## Ge(100)-(2×1), with one H on each dimer atom, etch step (*Ge)2(*GeH)Ge(OH) + HF(g) → (*Ge)2GeF(OH) + *GeH2 (HF breaking the Ge-Ge dimer bond), 1.28 nm² cell
transition-state theory on HSE06-D3(BJ)//r2SCAN+rVV10 with a ωB97M-V cluster correction results
remark: r2SCAN+rVV10 missed its lab check on barriers
log₁₀[r(1 Torr, 25 °C)/s⁻¹] for reaction from the gas phase (r per free site): -14.5
log₁₀[r(1 Torr, 250 °C)/s⁻¹] for reaction from the gas phase (r per free site): -7.1
log₁₀[r(1 Torr, 600 °C)/s⁻¹] for reaction from the gas phase (r per free site): -3.0
decadic logarithm of the barrier-crossing rate constant in s⁻¹ from the adsorbed state at 25 °C: -13.7
decadic logarithm of the barrier-crossing rate constant in s⁻¹ from the adsorbed state at 250 °C: -2.3
decadic logarithm of the barrier-crossing rate constant in s⁻¹ from the adsorbed state at 600 °C: 3.8

## alpha-cristobalite SiO₂ (101) surface bearing 4.9 F per square nanometre, etch step (*O)SiF3 + Cl(g) → *O• + SiClF3(g) (Cl• breaking the last Si-O back bond, from the Si side; once the site has reacted with 2 HF), simulation cell with a 1.63 nm² cross-section parallel to the surface
transition-state theory on r2SCAN+rVV10 results
remark: this method missed its lab check on barriers; semilocal DFT tends to lower or remove radicals' barriers; the products lie above the transition state; without the halogen atom's spin-orbit coupling
log10 of the rate of passing over the activation barrier in s⁻¹ per available site, gas reactant at 1 Torr, 25 °C: -14.6
log10 of the rate of passing over the activation barrier in s⁻¹ per available site, gas reactant at 1 Torr, 250 °C: -6.6
log10 of the rate of passing over the activation barrier in s⁻¹ per available site, gas reactant at 1 Torr, 600 °C: -2.2

## β-Si₃N₄(0001) with 6.0 × 10¹⁴ F/cm² and 6.0 × 10¹⁴ NH/cm², etch step (*N)SiF3 + H2O(g) → *NH + SiF3(OH)(g) (H2O breaking the last Si-N back bond; once the site has reacted with 2 HF), computational cell spanning 1.50 nm² in the surface plane
transition-state theory on r2SCAN+rVV10 results
remark: this method missed its lab check on barriers
log₁₀[r(1 Torr, 25 °C)/s⁻¹] for reaction from the gas phase (r per free site): -13.4
log₁₀[r(1 Torr, 250 °C)/s⁻¹] for reaction from the gas phase (r per free site): -6.9
log₁₀[r(1 Torr, 600 °C)/s⁻¹] for reaction from the gas phase (r per free site): -3.4
decadic logarithm of the barrier-crossing rate constant in s⁻¹ from the adsorbed state at 25 °C: -11.4
decadic logarithm of the barrier-crossing rate constant in s⁻¹ from the adsorbed state at 250 °C: -1.9
decadic logarithm of the barrier-crossing rate constant in s⁻¹ from the adsorbed state at 600 °C: 3.2

## Si(100)-2×1 with the dangling bond of every dimer atom saturated by one Cl, etch step (*Si)2(*SiCl)SiCl + CF3(g) → (*Si)(*SiCl)SiCl(CF3) + *Si• (CF3• breaking the Si-Si back bond), computational cell spanning 1.18 nm² in the surface plane
transition-state theory on r2SCAN+rVV10 results
remark: this method missed its lab check on barriers; a higher saddle may lie on the way; a lower path may exist; semilocal DFT tends to lower or remove radicals' barriers
log₁₀[r(1 Torr, 25 °C)/s⁻¹] for reaction from the gas phase (r per free site): -12.0
log₁₀[r(1 Torr, 250 °C)/s⁻¹] for reaction from the gas phase (r per free site): -6.4
log₁₀[r(1 Torr, 600 °C)/s⁻¹] for reaction from the gas phase (r per free site): -3.3
decadic logarithm of the barrier-crossing rate constant in s⁻¹ from the adsorbed state at 25 °C: -3.4